Ta2NbMo3 (R-3m)
functional: PET-MAD-S 1.6 (machine-learned potential)
lowest optical-branch frequency at the BZ center (negative for an imaginary mode): 110.1 cm⁻¹

ScMn₃Cu₁₂ (P4/mmm)
functional: MACE-MPA-0 (machine-learned potential)
remark: not the ground state
K0: 119 GPa

SrCaAu₂Ga₂ (P3̄m1), uniaxial strain ∥ [0001]: -1%
functional: PBEsol
remark: doubtful: the k-mesh, or the interpolation on it, may be too coarse
near-Fermi-level density of states (DOS, window half-width ≈ 0.2 eV): 0.560 states/eV per atom

Ba₅YC₆ (C2/m), uniaxial strain ∥ [010]: -0.75%
functional: PBEsol
near-Fermi-level density of states (DOS, window half-width ≈ 0.4 eV): 1.145 states/eV per atom
E_strained − E_unstrained: 0.150 meV atom⁻¹
uniaxial stress σ (positive in tension): -0.209 GPa